First-principles data

| Compound | Symmetry | System | Method | Remark | Result |
|---|---|---|---|---|---|
| WGeSi | I4mm | - | RPBE | - | density of states within about 0.2 eV of the Fermi level 0.184 states/eV per atom; mean Fermi velocity 4.757 10⁵ m/s |
| fluorite-type PtGa2 | Fm-3m, #225 | neutral gallium vacancy, Pt-rich limit, 24-atom supercell | r2SCAN | doubtful | defect formation energy 0.42 eV |
| ordered NbAs0.5P0.5 | Imm2, #44 | - | PET-OMat-S (machine-learned potential) | - | bulk modulus 172 GPa |
| ordered GaAs0.2Sb0.8 | R3m, #160 | antimony-site tellurium (site 1 of 4), dopant: Te, 6.25% | r2SCAN | - | density of states within about 0.4 eV of the Fermi level 0.089 states/eV per atom |
| SrPbHfTiO6 | I-4, #82 | - | r2SCAN | - | energy of formation -3.09 eV per atom |
| ordered Zr0.5Ti1.5Te2P | - | 2D sheet | PET-OMAD-S (machine-learned potential) | - | energy of mixing from Ti2Te2P and Zr2Te2P as such sheets 11.91 meV/atom |
| ordered Ge0.75Si0.25 | R3m, #160 | germanium-site phosphorus (next to 1 Ge and 3 Si), substituted fraction x = 1/21 | revPBE | doubtful: it includes the strain energy of another functional's geometry | substitution energy 0.62 eV |
| ScNbGa2Sb2 | Pm, #6 | - | r2SCAN | - | density of states within about 0.4 eV of the Fermi level 0.359 states/eV per atom |
| TiTaCAl | R3m, #160 | (11-20) facet, d_slab = 9.2 Å | optB88-vdW | - | density of states within about 0.2 eV of the Fermi level 0.526 states/eV per atom |
| wolframite InNbO4 | - | (001) facet, d_slab = 7.8 Å | PBE0@PBE | - | ionization potential 8.20 eV |
| CrF2 | P21/c, #14 | (001) facet, d_slab = 9.4 Å | r2SCAN | - | largest spin moment on one atom 3.834 μB |
| KTaO3 | P4/mmm | neutral K vacancy, under -1% of biaxial strain in the (001) plane, 30-atom cell | PBE | - | mean outward shift of the defect site's first shell of neighbours 0.024 Å; largest shift of a host atom 0.032 Å |